Simulation summary

Q: What does DFT (PBE) give for Re2MoO9 in #139 (ordered, space group I4/mmm, 56% unlike pairs)?
A: The density is 6.253 g/cm³, the mean distance to the nearest neighbour is 1.874 Å, the lattice constant a is 5.351 Å and the lattice constant c is 22.72 Å.